baddeleyite-type hafnia, Ru interstitial, N↑ − N↓ equivalent to 1 μB at q = -1 and 0 μB at q = -2; HISS (remark: one charge is never the lowest (negative U); such values missed their lab check); E_rel (q = -1, from the q = -2 geometry) 1.01 eV; Huang–Rhys factor S for relaxation in charge state -1 from the geometry of charge state -2 28; 1D effective phonon energy ħΩ, charge -1, -1/-2 CCD 30 meV; E_rel (q = -2, from the q = -1 geometry) 0.99 eV; Huang–Rhys factor S for relaxation in charge state -2 from the geometry of charge state -1 27; 1D effective phonon energy ħΩ, charge -2, -1/-2 CCD 30 meV